DFT results

## hexagonal La2O3 (P-3m1, #164), H–Hf complex (H_i–Hf_La), charge -1, spin 1/2, about Cs symmetry, nucleus: H with 1 Hf at 2.10 Å and 4 La at 2.53 to 2.90 Å, part of the defect, 5.99 Å from the atom with the most spin
PBEsol on HSE06 geometries results
remark: a lower, rearranged state exists; the cell is far too small for this state
¹H isotropic hyperfine coupling constant: 4.63 MHz
¹H dipolar hyperfine coupling T (A∥ = a_iso + 2T): 0.34 MHz
integrated spin magnetization in the atom's Voronoi volume: 0.002 electrons

## cubic Y2O3 (Ia-3, #206), H–Hf complex (H_i–Hf_Y), charge +1, spin 1/2, on the Y site with 6 O at a mean 2.28 Å, about C1 symmetry, nucleus: H with 6 O at 2.38 to 2.59 Å and 4 Y at 2.41 to 2.49 Å, part of the defect and with the most spin
PBEsol on HSE06 geometries results
remark: this charge is never the stable one
¹H isotropic hyperfine coupling constant: 900 MHz
¹H dipolar hyperfine coupling T (A∥ = a_iso + 2T): 0.85 MHz
integrated spin magnetization in the atom's Voronoi volume: 0.520 electrons

## α-quartz GeO2, H–Y complex (H_i–Y_Ge), charge +1, spin 1/2, about C1 symmetry, nucleus: H with 1 O at 0.99 Å, part of the defect, 2.55 Å from the atom with the most spin
r2SCAN on HSE06 geometries results
remark: a lower, rearranged state exists
¹H isotropic hyperfine coupling constant: 0.09 MHz
¹H dipolar hyperfine coupling T (A∥ = a_iso + 2T): 4.00 MHz
integrated spin magnetization in the atom's Voronoi volume: -0.001 electrons

## 3C-GaP, H–Cd complex (H_i–Cd_Ga), charge -1, spin 1/2, about C3v symmetry, nucleus: H with 1 P at 1.51 Å, part of the defect and with the most spin
PBEsol on HSE06 geometries results
remark: this charge is never the stable one
¹H isotropic hyperfine coupling constant: 237 MHz
¹H dipolar hyperfine coupling T (A∥ = a_iso + 2T): 1.26 MHz
integrated spin magnetization in the atom's Voronoi volume: 0.147 electrons

## zinc-blende InP (F-43m, #216), H–vacancy complex (H_i–v_P), charge +1, spin 1/2, about Cs symmetry, nucleus: H with 2 In at 2.03 Å, part of the defect, 3.34 Å from the atom with the most spin
r2SCAN on HSE06 geometries results
remark: this charge is never the stable one
¹H isotropic hyperfine coupling constant: 57.2 MHz
¹H dipolar hyperfine coupling T (A∥ = a_iso + 2T): 2.43 MHz
integrated spin magnetization in the atom's Voronoi volume: 0.090 electrons

## ZrSiO4 (I41/amd), interstitial H next to interstitial H, charge +1, spin 1/2, about C1 symmetry, nucleus: H with 1 O at 0.99 Å, part of the defect, 2.91 Å from the atom with the most spin
HSE results
remark: this charge is never the stable one
¹H isotropic hyperfine coupling constant: 3.14 MHz
¹H dipolar hyperfine coupling T (A∥ = a_iso + 2T): 2.54 MHz
integrated spin magnetization in the atom's Voronoi volume: 0.003 electrons
site-projected net spin of s character (PAW sphere): 0.001 electrons

## c-BN, H–C complex (H_i–C_B), charge -1, spin 1/2, about Cs symmetry, nucleus: H with 1 C at 1.03 Å, part of the defect, 1.03 Å from the atom with the most spin
r2SCAN on HSE06 geometries results
remark: this charge is never the stable one
¹H isotropic hyperfine coupling constant: -7.80 MHz
¹H dipolar hyperfine coupling T (A∥ = a_iso + 2T): 18.7 MHz
integrated spin magnetization in the atom's Voronoi volume: 0.011 electrons

## 4H-SiC (P63mc), Be on Si's site next to interstitial H, 4H polytype, charge 0, spin 1/2, on the quasi-cubic site of Si, about C1 symmetry, nucleus: H with 1 C at 1.08 Å, part of the defect, 2.45 Å from the atom with the most spin
DD-PBE0 on HSE06 geometries results
¹H isotropic hyperfine coupling constant: 0.26 MHz
¹H dipolar hyperfine coupling T (A∥ = a_iso + 2T): 1.81 MHz
integrated spin magnetization in the atom's Voronoi volume: 0.004 electrons